First-principles data

r²SCAN+rVV10, quasi-harmonic to first order predicts that Ti2Ge [P63/mmc] has a mean linear thermal expansion at 300 K by r2SCAN of 9.5 10⁻⁶/K, a mean linear thermal expansion from 300 to 1000 K by r2SCAN of 10.2 10⁻⁶/K, a mean Grüneisen parameter at 300 K by r2SCAN of 1.59 and a thermal pressure coefficient at 300 K by r2SCAN of 3.90 MPa/K.

r²SCAN+U predicts that Li4Ni3Ti5O16 [Cm, #8] has a highest vibration at Γ, without the longitudinal shift of 787 cm⁻¹, a share of the strongest infrared line in the strength of all of 6 %, a strength of the strongest infrared line of 1965 km/mol per formula unit and a strength per volume of all the infrared lines of 110.24 km/mol per Å³.